Simulation summary

Formula	Space group	Case	Theory	Remark	Result
ordered In0.5Al0.5P	P-4m2	Mg dopant on an Al site	r²SCAN with HSE06 band edges	may be too deep; only probably shallow; this method missed its lab check	acceptor ionization energy (0/-) 0.07 eV; (0/-) acceptor level below the conduction band 2.20 eV
Ta2AlC	P63/mmc	Zr migration by the vacancy mechanism, starting from Zr on Al's site and a vacancy of Al, whose lowest pair has Zr moved to Ta's site	PBEsol on r²SCAN geometries	not checked against measurements; activation energies built on it missed their lab check	migration energy in the (001) plane 1.18 eV; E_saddle,max (solute hops) − E_min (solute–vacancy pair) 1.18 eV
clean AlN(000-1)-(2×2) with Al adatoms	-	reaction GaCl3(g) → GaCl2* + Cl* (dissociative adsorption; GaCl2 goes to the N rest atom and Cl to the Al adatom) at an adatom and the nearest rest atom (bare Al and bare N), in-plane supercell area 1.00 nm²	HSE06-D3(BJ)//r²SCAN+rVV10	not checked against measurements; other bonds change too	energy change on going from the separated reactants to the product -5.10 eV
gas-phase dissociative ionization e⁻ + Sn(allyl)2 → Sn(allyl) + allyl⁺ + 2 e⁻	-	-	CCSD(T)//ωB97X-D3(BJ)	not checked against measurements	0 K thermochemical threshold energy 9.97 eV
ZB InP	-	diffusion of P-site As via P vacancies, path: the lowest for long-range travel, charge -1	DD-r²SCAN	a rival form or path lies close; the same calculation in r2SCAN missed its lab check	migration volume ΔVm = ∂Em/∂P 7.1 Å3; dE_m/dε for in-plane biaxial strain, (001) plane (ε > 0 in tension, min. over orientations) -128 meV/%; strain derivative of the migration barrier for biaxial strain in the (001) plane (tensile positive), maximum over orientations 120 meV/%; minimum strain derivative of the migration barrier over orientations, uniaxial stress along [110] (tensile strain positive) -103 meV/%; max. dE_m/dε over orientations (uniaxial stress ∥ [110], tensile ε > 0) 98 meV/%
Aurivillius-phase SrBi2Ta2O9	Cmc2_1	Ru dopant on a Bi site	r2SCAN	this charge state isn't settled	QTAIM charge of the Ru atom with the defect in the +3 charge state 2.14 e
reaction of the F⁻ anion with the silicon nitride model compound SiF3-N(SiH3)2 to break the Si–N bond under aqueous conditions	-	1 extra explicit H2O, etchant concentration 1 mol/L, stepwise via adduct	PBE0-D3(BJ)/SMD//B3LYP-D4	this method missed its lab check; with so few waters the barrier may be far off; ωB97M-V's Si-N barriers are far below those from measured etch rates	overall free-energy barrier ΔG‡ (25 °C, largest climb from the reactants or any earlier minimum) 69.7 kJ/mol; decadic logarithm of the Eyring–Polanyi rate per bond in s⁻¹ at 25 °C with etchant at 1 mol dm⁻³ 0.6
Ti3SiC2	P6_3/mmc	Pt diffusion by exchange with a vacancy, substituting for Si, as a complex with a vacant Si site	r2SCAN	this method missed its lab check; diffusion in real samples may be far faster	equilibrium-vacancy diffusion activation energy with μ_Si set to bulk Si 2.62 eV
the gas-phase oxygen transfer Ir(EtCp)(CO) + N2O → IrO(EtCp)(CO) + N2	-	-	PW6B95-D3(BJ)//ωB97X-D3(BJ)	the same calculation in ωB97M-V missed its lab check on transition metals' reaction enthalpies; strong spin-orbit coupling is left out	reaction enthalpy ΔHr (298 K) -231.6 kJ/mol
reaction Ni(acac)2* → Ni(CH3C(O)CHC(CH2)O)(acac)* + H* on Ni/Si-terminated NiSi(111) precovered with 3.9 CH3 per nm²	-	1.54 nm² cell, acac: acetylacetonate	harmonic transition-state theory on r²SCAN+rVV10//rev-vdW-DF2	the same calculation in rev-vdW-DF2 missed its lab check on clean surfaces' barriers; any barrier to entering the layer is left out; may be too fast, as any rise to the separated fragments isn't counted	log₁₀ of the reaction probability per gas-surface collision at 300 °C, without blocking by the layer -2.6
tetragonal (P42/nmc) ZrO2 with Y on 12.5% of the cation sites, Ge on 6.25% of the cation sites and compensating vacancies on 3.12% of the O sites	-	stress-free, one quasi-random Zr26Y4Ge2O62 cell	LDA	the same calculation in r2SCAN+rVV10 missed its lab check; the polar phase is strongly distorted	energy relative to the polar orthorhombic Pca2_1 phase -66.4 meV per formula unit
Si36O75H6 model of amorphous SiO2 with a 1:6 OH-to-Si ratio	-	reaction Si-O + CH3OH → Si-OCH3 + H-O of one molecule with one Si-O bond, at a typical Si–O–Si linkage of 156°, breaking bond 1.61 Å, target Si bonded to 4 O, leaving O to 2 Si	r²SCAN on r²SCAN+rVV10 geometries	not checked against measurements; the glass is a bond-switching model	energy of the pre-reaction complex relative to the gas-phase molecule and the bare glass -0.14 eV
gas-phase reaction Hf(CH3O)3Cp + SiH3NHSiH3 → Hf(N(SiH3)2)(CH3O)2Cp + CH3OH	-	second reactant: a molecular model of an imide bridge; surface modeled: silicon nitride	transition-state theory with Eckart tunneling on PBE0-D3(BJ)//ωB97X-D3(BJ)	not checked against measurements	log10 k_HPL at 100 °C (k in cm³/molecule/s) -19.8; log10 k_HPL at 200 °C (k in cm³/molecule/s) -19.0; log10 k_HPL at 300 °C (k in cm³/molecule/s) -18.5; log10 k_HPL at 400 °C (k in cm³/molecule/s) -18.1
amorphous In-Zn oxide (In:Zn = 1:3)	-	In atom (bonded to 5 O; 3.69 Å from the defect) (the higher in shift of 2 such) at an O vacancy with one H 3.9 Å away (charge -1; as H on metal; the missing O was bonded to 1 In and 3 Zn; the metals nearest to the vacant site are Zn at 1.5 Å, Zn at 1.7 Å, Zn at 1.8 Å, Zn at 2.6 Å and Zn at 2.9 Å)	r2SCAN	not checked against measurements; a learned potential made the glass; metals trap two of the electrons, and in HSE06 such forms are almost never as stable as charge +1; without the cell's charged background, about 0.2 eV higher per unit of positive charge; with the core hole its sign may differ	In 1s binding energy shift without final-state effects, relative to the In average in the defect-free film 0.28 eV; In 1s binding energy shift in the initial-state approximation, relative to the same atom without the defect 0.05 eV
GaSb	F-43m	recoil event initiated on the gallium sublattice, one 11.9 eV recoil event along [1 1 0.17] in a 144-atom cell at 0 K, 4-fold coordinated by Sb, launched 28° from the vector to a bonded neighbour, initial line of flight passing 0.5 Å from the Ga atom 4.3 Å ahead	r²SCAN molecular dynamics	-	recoil atom displacement after 657.29 fs 5.49 Å
antiferrodistortive SrTiO3	-	Ru dopant on a Ti site, total magnetic moment 3 μB for q = +1 and 2 μB for q = 0	DD-r²SCAN	the carrier changes its orbital on the way; depends on the cell's size; may include a distortion of the host itself; such barriers missed their lab check, and real ones can be far lower	nonradiative electron capture barrier in the Marcus approximation, charge state +1 before capture 0.14 eV; classical barrier to hole trapping by the defect in charge state 0, from configuration-coordinate curves 0.51 eV; Marcus barrier height for hole trapping at the defect with charge 0 0.45 eV